bare Cu(111) versus amorphous HfO2 with 6.7 OH per nm², initial uptake of MoO2Cl2 with no inhibitor, precursor at 10 Pa by transition-state theory on optB88-vdW//r²SCAN+rVV10 (no better than guessing on published processes) (remark: r2SCAN+rVV10 missed its lab check on sticking probabilities; first steps on ideal surfaces, not a film's selectivity; one patch of a glass that a learned potential made; the limits are for a further step that takes 1 s or no time; this approach missed its lab check on selectivity) => lower limit of log10 of the uptake rate on Cu(111) over that on HfO2 (250 °C) -5.7, lower limit of log10 of the uptake rate on Cu(111) over that on HfO2 (400 °C) -8.2, lower limit of log10 of the uptake rate on Cu(111) over that on HfO2 (550 °C) -9.6, upper limit of log10 of the uptake rate on Cu(111) over that on HfO2 (250 °C) 0.0, upper limit of log10 of the uptake rate on Cu(111) over that on HfO2 (400 °C) -0.1, upper limit of log10 of the uptake rate on Cu(111) over that on HfO2 (550 °C) -0.3